First-principles data

compound  symmetry  case  method  remark  result
freestanding (110)-oriented tetragonal HfO2 (P42/nmc) thin film with a thickness of 2 cation layers  -  indexed on a 3.6 × 3.6 × 5.2 Å cell, with 2 H2O taken up on each face per 26 Å² cell  LDA on r2SCAN+rVV10 geometries  not checked against measurements; sensitive to the arrangement of H  absolute vacuum-level difference between the two surfaces 0.01 eV
formation of CH3C* and adsorbed atomic carbon from CH3CC* on Al-terminated gamma-TiAl(110)  -  -  optB88-vdW//rev-vdW-DF2  the same calculation in rev-vdW-DF2 missed its lab check  activation barrier relative to the adsorbed reactant 1.16 eV
reaction Al(acac)(CH3)* → Al(acac)* + CH3* on Ni(111)  -  acac: acetylacetonate  harmonic transition-state theory on optB88-vdW//rev-vdW-DF2  the same calculation in rev-vdW-DF2 missed its lab check on barriers; the barrier may be too low, as DFT didn't follow the whole path  log₁₀ of the forward rate constant k_f (s⁻¹) at 200 °C 2.5; log₁₀ of the forward rate constant k_f (s⁻¹) at 300 °C 4.2; log₁₀ of the forward rate constant k_f (s⁻¹) at 400 °C 5.4; 300 °C reverse rate constant per site at unit coverages, log10(k/s⁻¹) 4.0
amorphous multicomponent oxide with In, Ga and Zn cations in a mole ratio of 3:2:1  -  O atom (bonded to 4 In at 2.23 to 2.33 Å), defect-free, quenched sample 1  HSE06 on r2SCAN geometries  such values missed their lab check; a learned potential made the glass  oxygen-17 quadrupolar coupling C_Q -1.99 MHz
w-AlN:Sc with Sc at 41.7% of cation sites  -  (0001) film at +2% biaxial strain, one quasi-random Al28Sc20N48 cell, single domain  r2SCAN+rVV10  not checked against measurements  elastic constant C11 288 GPa; elastic constant C12 151 GPa; elastic constant C13 137 GPa; elastic constant C33 125 GPa; elastic constant C44 122 GPa
a-SiO2 (4.1 OH/nm²)  -  H2 adsorbed on a full inhibitor layer of 2,2,6,6-tetramethyl-3,5-heptanedione (enol) (bound by Hthd + OH* → C11H19O2* + H2O; 1.4 per nm²), 1.45 nm² cell, gas at 10 Pa  transition-state theory on HSE06-D3(BJ)//r2SCAN+rVV10  r2SCAN+rVV10 missed its lab check on layers' densities and losses; one patch of a glass that a learned potential made; the reference surface relaxed to a lower form; the slab has a lower form  base-10 logarithm of the equilibrium fractional coverage of the intact adsorbate at 250 °C, without reactions -8.6
bare Mo(110)  -  inhibitor layer of N,N-dimethylaniline (bound by PhNMe2 → C8H10N* + ½ H2), 1.54 nm² cell  rev-vdW-DF2//r2SCAN+rVV10  r2SCAN+rVV10 missed its lab check on layers' densities and losses; its electronic state is in doubt  incremental reaction energy per molecule from 2 to 2.6 molecules per nm² 0.80 eV
atomic Cl adsorbed on Si-terminated tetragonal MoSi2(112) precovered with 4.0 N(CH3)2 per nm²  -  1.24 nm² cell  rev-vdW-DF2  -  d_min(Cl–Si), adsorbate Cl to surface Si 2.16 Å
CoSi2  Fm-3m  free-standing 1.04 nm diameter [100] nanowire, 36 atoms per repeat, as Co12Si24  RPBE on rescaled r2SCAN geometries  -  maximum magnetic moment per atomic site 1.02 Bohr magnetons; lowest signed atom-resolved magnetic moment (positive along the largest moment) -0.03 Bohr magnetons; sum of local magnetic moments per 36-atom cell 3.00 Bohr magnetons
the intermediate in the aqueous oxidation of the Ge-Si bond of GeH2(SiH3)-SiH3 (a cluster model of SiGe) by HO2⁻  -  6 further explicit waters, etchant at 1 mol/L, multistep oxidation; at this point: with the bond whole  B3LYP-D4/C-PCM  -  interatomic distance r(Ge-Si) for the bond to the departing group 2.559 Å
reaction AlH3(N(CH3)3)* → AlH2(N(CH3)3)* + H* on Al-terminated θ-CuAl2(001) precovered with 2.2 dmap per nm²  -  1.83 nm² cell, dmap: 1-dimethylamino-2-propoxide  optB88-vdW//rev-vdW-DF2  the same calculation in rev-vdW-DF2 missed its lab check on clean surfaces' barriers; the surface itself rearranges; the saddle has no imaginary mode on a rigid slab  activation barrier relative to the adsorbed reactant 0.61 eV
atomic S on free-standing single-layer MoS2  -  coverage 0.72 per nm²  r2SCAN+rVV10  -  shortest interfacial S–S bond (adsorbate–surface) 1.93 Å
porous organosilicate glass (SiCOH) with two methyl groups to three Si (modelled as Si27C18O45H54)  -  reaction Si-O + H2 → Si-H + H-O of one molecule with one Si-O bond, at one 1.61 Å bond picked as typical, with the attacked Si bonded to 4 O, and the leaving O to 2 Si at an angle of 143° to the bond  rev-vdW-DF2 on r2SCAN+rVV10 geometries  barely checked against measurements; the glass is a bond-switching model; probably about 0.2 eV too low, to judge by coupled cluster on molecules  reaction barrier measured from the free molecule and the empty glass 2.61 eV; activation energy relative to the molecule's lowest-energy state next to the bond 2.69 eV
V_O + 2 H near the a-Al2O3/a-InGaZnO4 interface  -  0.6 Å into the amorphous Al2O3 from interface 1  HISS  one site in one model; shallow levels aren't counted; the passivant doesn't stay bonded at the defect  stable charge state q at E_F = E_V (amorphous InGaZnO4) 4 e; most stable charge state when E_F lies at the CBM of a-InGaZnO4 2 e
clean Ir(111)  -  C atom (in C9H15Pt; bonded to 2 H and C, and to Ir of the surface) of the adsorbed product of the step Pt(MeCp)Me3 → C9H15Pt* + H* (Pt(MeCp)Me3 dissociates at a C-H bond of the ring's methyl), coverage 0.98 per nm²  r2SCAN+rVV10  the product may have lower forms  C–H bond length 1.09 Å; d(C–C) 1.45 Å; adsorbate–substrate bond distance d(C–Ir) 2.12 Å; vertical offset Δz from the highest non-H atom of the pre-adsorption surface 2.2 Å
amorphous oxide of In and Zn in the atomic ratio 1:3  -  In atom (bonded to 5 O at 2.08 to 2.31 Å), defect-free, quenched sample 3  HSE06 on r2SCAN geometries  such values missed their lab check, which had only other elements; a learned potential made the glass  QCC C_Q for In-115 274 MHz
Nb  Im-3m  jump of one solute Ir atom into a neighboring Nb vacancy, 2.86 Å jump with fractional vector 0.5, 0.5, 0.5  LAK + a wind-force scattering model  the same calculation in r2SCAN missed its lab check; its sign is often wrong in transition metals  electron-wind parameter K = ρZ_wind for I ∥ jump vector, counted negative when the wind drives the atom along the electron flow 94 uOhm cm
reaction Ru(acac)* → Ru(CH3C(O)CC(CH3)O)* + H* on Al-terminated RuAl(100)  -  acac: acetylacetonate  optB88-vdW//rev-vdW-DF2  the same calculation in rev-vdW-DF2 missed its lab check; the barrier may be too low, as DFT didn't follow the whole path  activation barrier relative to the adsorbed reactant 1.32 eV
the reaction CH2CHCH* → CHCHCH* + H* on N/Ti-terminated TiN(100)  -  -  RPBE//rev-vdW-DF2  -  activation barrier relative to the adsorbed reactant 1.72 eV
gaseous SnCl2(NMe2)2⁻  -  doublet, anion of: dichlorobis(dimethylamido)tin  ωB97X-D3(BJ)  -  ZPVE 4.495 eV
Cu_5 on bare wz-ZnO(10-10)  -  unreacted with the surface  PBEsol  the same calculation in r2SCAN+rVV10 missed its lab check  energy of the heaped or upright form less the flat-lying form 0.29 eV
formation of surface-bound Al(CH3) and acac fragments from Al(acac)(CH3) adsorbed on the Al/Ni-terminated (110) facet of NiAl  -  acac: acetylacetonate  rev-vdW-DF2  this method puts whole depositions too far uphill  surface reaction energy ΔE, each adsorbate in its own cell 0.86 eV
w-GaN:B with B at 12.5% of cation sites  -  stress-free, one quasi-random Ga42B6N48 cell, single domain  r2SCAN  not checked against measurements  piezoelectric stress constant e31 -0.24 C m⁻²; piezoelectric stress constant e15 -0.17 C m⁻²; effective e31 of a clamped film -0.25 C m⁻²
AlB2-type YB2  P6/mmm  r2SCAN structure  r2SCAN+SOC + Boltzmann transport with a constant mean free path  the same calculation in r2SCAN missed its lab check; the mean Hall coefficient's sign depends on the scattering that is assumed  ordinary R_H at 295 K (H ∥ a, low-field limit, negative if electron-like) 0.947 ×10⁻¹⁰ m³/C; low-field ordinary R_H (295 K, H ∥ c) -0.523 ×10⁻¹⁰ m³/C; directional mean of the ordinary Hall coefficient for ω_cτ ≪ 1 at 295 K (R_H < 0 for electrons) 0.457 ×10⁻¹⁰ m³/C